## N3 Nb4 [I4/mmm], F_i center, additional low-energy F_i geometry, neighbours Nb ×6 and N ×5, nearest pristine-lattice Nb site at 1.90 Å
r²SCAN results
d_min(F-Nb): 2.21 Å
d_min(F-N): 2.66 Å